## hydroxylated monoclinic ZrO₂(1̄11) surface (4.5 bridging OH/nm²), surface O atom (bonded to H and 3 Zr; donating an H bond to O; 1.3 Å below the adsorbate-free surface's top heavy atom) beside reacted tBuCOOH (split into C5H9O2 (on Zr) and H (on O)), adsorbed at an areal density of 0.75/nm²
r²SCAN on r²SCAN+rVV10 geometries results
remark: other products may be lower
ground-state partial charge on O from Bader analysis: -1.33 e
Bader charge on core-ionised O, counting the hole's positive charge: -0.88 e